DFT (PBEsol) predicts that beta-YbPdSn has a full-QHA αV/3 at 300 K (PBEsol) of 13.8 ×10⁻⁶ K⁻¹, a PBEsol percentage of the other modes' thermal expansion cancelled at 300 K by phonons that stiffen on expansion of 0.0 % and a mismatch of mean αL(300 K) with 21 × 10⁻⁶ K⁻¹ (DFT-PBEsol) of 8.2 ×10⁻⁶ K⁻¹.
HSE06+D3 predicts that C5H4O3N4 (space group P1, #1) has a net magnetization of 0.00 μ_B/atom.
r²SCAN, for the best-conducting or the mean polarisation gives La3Bi3Te2 (space group I4/mmm) (wavelength: 633, thickness: 10) a first plasmon energy Ep (best-conducting or mean polarisation) of 13.65 eV.
HSE06, on the structure from r²SCAN gives Cs9Mo6Re5O40 (space group P1, #1) a high-frequency dielectric constant (HSE06) of 2.65.